Calculated properties

[rev-vdW-DF2] Sn2SiGeS4Se4 [P1]: ΔH_mix relative to SnGeS2Se2 (Cm) and SnSiS2Se2 (Cm) = -0.575 meV/atom